First-principles data

DFT-HSE06 gives the Zr2WSi2 (100) surface (P4/mbm, No. 127) (6.7 Å thick film) a calculated band gap of 0.00 eV.
DFT-r2SCAN predicts that the SrZnCl4 (001) surface (I41/a, No. 88) (7.1 Å thick film) has an electron affinity of 2.64 eV.
DFT-r2SCAN gives the Nb8Pd (001) surface (Fmmm, No. 69) (13.7 Å thick film) a mean distance to the nearest neighbour of 2.769 Å, a distance between the film's outermost nuclei of 11.37 Å and a shortest distance between two atoms of 2.726 Å.
DFT-r2SCAN predicts that C_O (next to 1 Sn and 2 Ti) in Sn2TiO4 (P42/mbc, No. 135) (1-in-16 replacement) has a lattice constant c of 6.012 Å, a mean distance from the doped site to its 3 nearest neighbours of 2.165 Å and a change in volume per atom of -0.357 %.
DFT-HSE06 gives Se_Pb in pyrite-type PbO2 (1-in-8 replacement) a calculated gap between filled and empty levels of 0.000 eV.
DFT-r2SCAN gives TiTaC2 (P2/m, No. 10) a density of states within about 0.4 eV of the Fermi level of 0.273 states/eV per atom.
DFT-r2SCAN gives the Sr5SnSe6 (010) surface (C2/m, No. 12) (13.1 Å thick film) an ionization energy of 3.63 eV.
DFT-HSE06 predicts that the Hg2Zn3SeTe4 (11-20) surface (R3m, No. 160) (4.4 Å thick film) has a surface energy of 0.15 J/m2.
OFR2 gives Re replacing Sn in L12 Pt₃Sn (1 in 8) (remark: doubtful) a net spin moment of the cell of 2.175 μB.
PET-OMat-S (machine-learned potential) gives MnCo4Ge6 (I-42m, No. 121) a volume of 14.6 Å³/atom.
DFT-r2SCAN gives AgIn3 (P-6m2, No. 187) an energy of formation of 0.05 eV/atom.
DFT-HSE06 predicts that CaIn6Sn (P4/mmm, No. 123) (remark: doubtful) has a density of states within about 0.4 eV of the Fermi level of 0.372 states/eV per atom.
OFR2 predicts that the orthorhombic PdSi (110) surface (8.7 Å thick film) has a density of states within about 0.2 eV of the Fermi level of 0.305 states/eV per atom.
DFT-PBEsol predicts that Bi_Sn in Zn2SnSiN4 (I-4, No. 82) (1-in-5 replacement) has a net spin moment of the cell of 0.926 μB and a largest spin moment on one atom of 0.145 μB.
DFT-HSE06 gives the (110) surface of Mg3TiNi4 (P4/mmm) (4.2 Å film) a density of states within about 0.2 eV of the Fermi level of 0.487 states/eV per atom.
Experimentally, bulk Gd2S3 (phase not stated) has a band gap of 2.55 eV. DFT-HSE06 gives the (001) surface of Gd2S3 (Pnma) (15.1 Å film) a calculated band gap of 1.57 eV.
DFT-HSE06 gives ZrTi2Ir (Ama2, No. 40) a calculated band gap of 0.00 eV.
DFT-PBEsol gives Nb_Zn in chalcopyrite-type ZnGeP2 (1-in-8 replacement) (remark: doubtful) a substitution energy of 1.63 eV.
BEEF-vdW gives the Ca3Pd2Sn3 (010) surface (C2/m, No. 12) (11.5 Å thick film) a density of states within about 0.2 eV of the Fermi level of 0.578 states/eV per atom.
PET-OMAD-S (machine-learned potential) predicts that the VHf2TaC4 (11-20) surface (R-3m, No. 166) (6.3 Å thick film) has a surface energy of 3.45 J/m2.
AM05 predicts that the CaLa4N4 (001) surface (I4/m, No. 87) (5.3 Å thick film) (remark: doubtful: it includes the strain energy of another functional's geometry) has a surface energy of 0.51 J/m2.
DFT-PBEsol predicts that TaMoSi (Pnma, No. 62) has an energy of formation of -0.50 eV/atom.
r2SCAN+SOC predicts that Cd_Au in BaCa2Au2 (I4/mmm, No. 139) (1-in-10 replacement) has a density of states within about 0.4 eV of the Fermi level of 0.721 states/eV per atom.
revTPSS predicts that TiMn4Al (F-43m, No. 216) has a calculated band gap of 0.00 eV.